With r2SCAN, we obtain for wurtzite GaN co-doped with Ca (12.5% of cation sites) and Zr (12.5% of cation sites) (fully relaxed Ga36Ca6Zr6N48 supercell, one special quasi-random structure) (remark: not checked against measurements) an electromechanical coupling kt² of 6.0 %. Calculations on wurtzite AlN with Zn on 37.5% of the cation sites and Mo on 12.5% of the cation sites (stress-free, one quasi-random Al24Zn18Mo6N48 cell) with HSE06 (remark: the same calculation in r2SCAN+rVV10 missed its lab check; the gap is narrow, which makes responses unsure; only r2SCAN+rVV10 found the lowest electronic state; an electronic state is unsure) yield an electromechanical coupling kt² of 9.6 %. Calculations on lanthanum-doped wurtzite AlN (8.33% of cation sites) ((0001) film, -2% biaxial strain, one Al44La4N48 SQS) with LDA (remark: the same calculation in r2SCAN+rVV10 missed its lab check) yield an electromechanical coupling kt² of 4.4 %. Calculations on wurtzite AlN with compensating vacancies on 2.08% of the cation sites and compensating vacancies on 2.08% of the N sites (stress-free, Al47N47 cell) with PBEsol (remark: the same calculation in r2SCAN+rVV10 missed its lab check) yield an electromechanical coupling kt² of 8.2 %. Calculations on wurtzite AlN co-doped with Ca (4.17% of cation sites) and Ge (4.17% of cation sites) (fully relaxed Al44Ca2Ge2N48 supercell, one special quasi-random structure) with LDA (remark: the same calculation in r2SCAN+rVV10 missed its lab check) yield an electromechanical coupling kt² of 7.9 %. With r2SCAN, we obtain for wurtzite AlN co-doped with Sr (12.5% of cation sites) and Ti (12.5% of cation sites) (fully relaxed Al36Sr6Ti6N48 supercell, one special quasi-random structure) (remark: the same calculation in r2SCAN+rVV10 missed its lab check) an electromechanical coupling kt² of 4.7 %. Calculations on yttrium-doped wurtzite Ga0.75Sc0.25N (8.33% of cation sites) (fully relaxed Ga32Sc12Y4N48 supercell, one special quasi-random structure) with LDA (remark: not checked against measurements) yield an electromechanical coupling kt² of 13.1 %. Calculations on wurtzite GaN with Mg on 6.25% of the cation sites and Mo on 2.08% of the cation sites (stress-free, one quasi-random Ga44Mg3MoN48 cell) with PBEsol (remark: not checked against measurements) yield an electromechanical coupling kt² of 1.8 %. Calculations on wurtzite GaN with Gd on 33.3% of the cation sites ((0001) film at -3% biaxial strain, one quasi-random Ga32Gd16N48 cell) with r²SCAN+rVV10 (remark: not checked against measurements) yield an electromechanical coupling kt² of 1.4 %. Calculations on wurtzite Ga0.75Sc0.25N with Al on 16.7% of the cation sites (stress-free, one quasi-random Ga28Sc12Al8N48 cell) with r2SCAN (remark: not checked against measurements) yield an electromechanical coupling kt² of 7.9 %. Calculations on wurtzite GaN with Zn on 4.17% of the cation sites and Ta on 2.08% of the cation sites (stress-free, one quasi-random Ga45Zn2TaN48 cell) with LDA (remark: not checked against measurements) yield an electromechanical coupling kt² of 1.8 %. With r²SCAN+rVV10, we obtain for wurtzite ZnO with Mg on 41.7% of the cation sites (stress-free, one quasi-random Zn28Mg20O48 cell) (remark: not checked against measurements) an electromechanical coupling kt² of 14.3 %. Calculations on wurtzite ZnO co-doped with Na (8.33% of cation sites) and Al (8.33% of cation sites) (fully relaxed Zn40Na4Al4O48 supercell, one special quasi-random structure) with r²SCAN+rVV10 (remark: not checked against measurements) yield an electromechanical coupling kt² of 10.0 %. With HSE06, we obtain for wurtzite GaN co-doped with Zn (25% of cation sites) and Nb (12.5% of cation sites) (fully relaxed Ga30Zn12Nb6N48 supercell, one special quasi-random structure) (remark: not checked against measurements) an electromechanical coupling kt² of 2.5 %. With r²SCAN+rVV10, we obtain for wurtzite Al0.75Sc0.25N with Be on 2.08% of the cation sites and O on 2.08% of the anion sites (fully relaxed Al35Sc12BeN47O supercell, one special quasi-random structure) (remark: this method missed its lab check) an electromechanical coupling kt² of 16.6 %. Calculations on wurtzite AlN co-doped with Ca (4.17% of cation sites) and V (2.08% of cation sites) (fully relaxed Al45Ca2VN48 supercell, one special quasi-random structure) with r2SCAN (remark: the same calculation in r2SCAN+rVV10 missed its lab check) yield an electromechanical coupling kt² of 6.8 %.